Simulation summary

## Mo2InC (space group R3m)
r²SCAN results
resistivity at 300 K: 23.8 μΩ cm